Calculated properties

crystal, symmetry, method, remark, result
CaTbScO4, P212121, HSE06, 4f levels left out, computed band gap 6.09 eV
K2Zn2Al7P9, Imm2, r2SCAN+rVV10, -, density 2.61 g/cm^3; formation energy with respect to competing phases 48 meV per atom; cohesive energy of the solid 3.82 eV per atom
h-ZrRuAs(21-31) surface, -, r2SCAN, -, surface energy per unit area 1.75 J/m²
BiZnInOF6, P21/c, r2SCAN+rVV10, -, computed band gap 2.40 eV